Simulation summary

Compound & Space group & Functional & Energy of mixing from Y2SSe2 and Y2TeSe2 in the C2/m structure [meV/atom] \\
\hline
ordered Y₂Te₀.₅S₀.₅Se₂ & Cm & HSE06 & -1.410 \\